A C atom (in CO; bonded to O, and to O and C of the surface) of reacted CO (turned into C2H3O (with CH3 from the slab, on O)) on α-cristobalite-type SiO$_2$(101) with a surface OCH$_3$ concentration of 4.9 × 10¹⁸ m⁻² (θ = 0.61 nm⁻²) was studied in r2SCAN ΔSCF on r2SCAN+rVV10 geometries (remark: not checked against measurements; other products may be lower), where its initial-state contribution to the C 1s core-level shift relative to C bonded to O in gas-phase CO equals 0.34 eV.
A Mo atom (bonded to 6 F, and to 2 O of the surface) of intact adsorbed MoF6 on hydroxylated monoclinic ($\bar{1}$11) HfO$_2$ with surface densities of 2.3 × 10¹⁴ cm⁻² terminal OH, 2.3 × 10¹⁴ cm⁻² bridging OH and 2.3 × 10¹⁴ cm⁻² H$_2$O (θ = 0.76 nm⁻²) was studied in r2SCAN on r2SCAN+rVV10 geometries (remark: a bond of the surface opens), where its ground-state q$_{Bader}$(Mo) equals 3.05 e.
Within HSE, the fluorine–calcium complex ($\mathrm{F_{O}}$–$\mathrm{Ca_{Al}}$) in α-Al$_2$O$_3$ (charge -1, spin 1/2, about C1 symmetry, nucleus: O with 4 Al at 1.86 to 1.99 Å, 1.88 Å from the atom with the most spin) (remark: this charge is never the stable one) is found to have a ¹⁷O HFC principal value A$_{ii}$ (lowest in magnitude) of -93.6 MHz, a ¹⁷O principal hyperfine coupling constant (middle by magnitude) of -93.8 MHz, an oxygen-17 hyperfine interaction tensor eigenvalue farthest from zero of -112 MHz and an A$_{iso}$^core(¹⁷O) of 2.99 MHz.
Ge at the Rh/TiN coincidence phase boundary with (111) planes facing each other and N-terminated TiN (areal solute density 1/1.00 nm⁻², commensurate 16:13 surface cells, θ = 13.9°, ε(TiN) = -0.4%, -0.4%) was studied in r²SCAN (remark: not checked against measurements; an idealized interface, with no sites tried inside the TiN; the host has moments that may be an artifact), where its free-surface segregation energy in rhodium, solute on the Rh fracture surface, referenced to a bulk substitutional site (negative if bound) equals -1.03 eV.
the pre-reaction complex for the gas-phase abstraction reaction CoH(PF$_3$)$_4$ + H → Co(PF$_3$)$_4$ + H$_2$ (doublet state) was studied in ωB97X-V, where its Co···H separation in the additional bonding contact between the reactants equals 1.50 angstrom, its Co-H Mayer bond order (extra bond between the reactants) equals 0.71, its net charge of the first reactant fragment from Hirshfeld population analysis equals 0.05 e and its fragment spin population of reactant 1 equals 1.01.
Boron interstitial migration in Hf [#194] (slowest axis ∥ [001]) was studied in PBEsol + harmonic transition-state theory on rescaled r2SCAN geometries and vibrations (remark: the same calculation in r2SCAN missed its lab check on diffusivities), where its log10 diffusivity (m²/s, T = 100 °C) equals -32.5, its log10 diffusivity (m²/s, T = 400 °C) equals -20.6, its log10 diffusivity (m²/s, T = 800 °C) equals -15.0, its activation energy for diffusion from the Arrhenius slope at 400 °C equals 1.99 eV and its log10 of the diffusion pre-exponential factor D$_0$ (m²/s) at 400 °C equals -5.7.
The reaction H2O → OH* + H* (dissociative adsorption) on bare wurtzite ZnO(10-10) (A$_{cell}$ = 1.34 nm²) was studied in r2SCAN+rVV10, where its change in the outward cell dipole on forming the adsorbed products, relative to the surface before the step equals 0.17 e Å.
Within r2SCAN+rVV10//rev-vdW-DF2, CN on Ir(100) (slab cell with a surface area of 1.19 nm²) is found to have an average formation energy per adsorbate at a coverage of 0.8 nm⁻², relative to gas-phase CH$_4$, NH$_3$ and H$_2$ of 1.71 eV, an average formation energy per adsorbate at a coverage of 3.4 nm⁻², relative to gas-phase CH$_4$, NH$_3$ and H$_2$ of 1.73 eV, an average formation energy per adsorbate at a coverage of 5.0 nm⁻², relative to gas-phase CH$_4$, NH$_3$ and H$_2$ of 1.86 eV, an average formation energy per adsorbate at a coverage of 6.7 nm⁻², relative to gas-phase CH$_4$, NH$_3$ and H$_2$ of 2.03 eV, an average formation energy per adsorbate at a coverage of 7.6 nm⁻², relative to gas-phase CH$_4$, NH$_3$ and H$_2$ of 2.23 eV and an average formation energy per adsorbate at a coverage of 8.4 nm⁻², relative to gas-phase CH$_4$, NH$_3$ and H$_2$ of 2.38 eV.
cyclo[CH$_2$CH$_2$CH$_2$CH$_2$CH$_2$CH]* → cyclo[CH$_2$CH$_2$CH$_2$CH$_2$CHCH]* + H* on Rh(100) was studied in r2SCAN+rVV10//rev-vdW-DF2 (remark: not checked against measurements), where its reaction energy relative to isolated adsorbed species, without coadsorbate interactions equals -0.46 eV.
the reaction [Hf(OH)$_2$(H$_2$O)$_6$]²⁺ + C$_6$H$_6$O$_3$ ⇌ [Hf(C$_6$H$_5$O$_3$)(OH)(H$_2$O)$_4$]²⁺ + 3 H$_2$O in aqueous solution (ligand, in any protonation state: maltolate) was studied in ωB97M-V/SMD//B3LYP-D4 with no outer waters (remark: not checked against measurements, and ωB97M-V/SMD's mean absolute error on binding constants is 9.3 log units), where its log10(K$_{eq}$) at T = 25 °C equals 11.7 and its ΔG° of reaction at 25 °C equals -66.5 kJ/mol.
the gas-phase dissociation MnCp(CO)2(PH3) → Mn(CO)2(PH3) + Cp was studied in ωB97M-V//ωB97X-D3(BJ) (remark: not checked against measurements; the double hybrid and the other functionals disagree), where its bond cleavage energy at 0 K equals 4.44 eV.
Gold diffusing by the vacancy mechanism in TaN [#187] (on the N sublattice, in a pair with one N vacancy) was studied in RPBE on r2SCAN geometries (remark: not checked against measurements; activation energies built on it missed their lab check), where its migration energy in the (001) plane equals 3.95 eV, its E$_m$ (3D), upper bound equals 4.11 eV and its highest saddle-point energy for solute jumps, relative to the most stable solute–vacancy pair equals 1.48 eV.